cubic gallium arsenide, (B$_{\mathrm{Ga}}$ + Ga$_{\mathrm{As}}$) complex, charge +1, spin 1/2, about Cs symmetry, nucleus: As with 4 Ga at 2.45 to 2.48 Å, 3.79 Å from the atom with the most spin, mean of 2 alike | HSE06 (remark: probably depends on the cell's size) | ⁷⁵As NQCC 31.7 MHz | quadrupolar asymmetry parameter η$_{Q}$ 0.39 | local spin population from Voronoi analysis 0.033 electrons | N$_{s}$↑ − N$_{s}$↓ in the atom's PAW sphere 0.002 electrons | p-orbital spin population in the atom's PAW sphere 0.017 electrons | integrated d spin density inside the atomic PAW sphere 0.001 electrons